Simulation summary

Calculations on K2PtSe2 (Immm, orthorhombic) (sheared by +2.25% between the [100] and [010] axes) with DFT (PBEsol) yield a low-frequency dielectric constant of 10.3.
With DFT (PBEsol), we obtain for Mg2ZrO4 (Pbam) a low-frequency dielectric constant of 18.9.
With DFT (PBEsol), we obtain for ordered Mg0.5Cd0.5S0.5Se0.5 (P3m1, trigonal) (biaxial ε∥ = +1%, (0001) plane) (remark: doubtful) a low-frequency dielectric constant of 8.6.
Calculations on columbite magnesium metaniobate with r2SCAN meta-GGA yield a low-frequency dielectric constant of 21.7. As measured, it has a static permittivity of 21.4 (ceramic, at microwave frequencies).
Calculations on AlNbO4 (aluminum orthoniobate) (P2/c, monoclinic) (+2% (100) biaxial strain, out-of-plane dimension fixed) with DFT (PBEsol) yield a low-frequency dielectric constant of 26.5. Measurements on unstrained AlNbO4 (C2/m) find a static permittivity of 12 (ceramic, microwave frequency).
With DFT (PBEsol), we obtain for Ba2MgCdZn2Se6 (C2/m) (-0.8% biaxial strain in the (010) plane) a low-frequency dielectric constant of 15.9.
Calculations on K2Cd2STe2 (C2/m, monoclinic) with DFT (PBEsol) yield a low-frequency dielectric constant of 12.7.
Calculations on CsKPdCl4 (Pmmm, orthorhombic) (biaxial ε∥ = -3%, (001) plane) with DFT (PBEsol) yield a low-frequency dielectric constant of 5.0.
With DFT (PBEsol), we obtain for CdBeSe2 (I-42d, tetragonal) a low-frequency dielectric constant of 10.0.
Calculations on SrInO6I (P312) with r2SCAN meta-GGA yield a low-frequency dielectric constant of 8.8.
Calculations on RbIO3 (R3m) (on the lattice of CsIO3) with DFT (PBEsol) yield a low-frequency dielectric constant of 10.3.
Calculations on ordered In0.25Al0.75P0.25As0.75 (Pmm2, orthorhombic) (4 GPa) with r2SCAN meta-GGA yield a low-frequency dielectric constant of 10.6.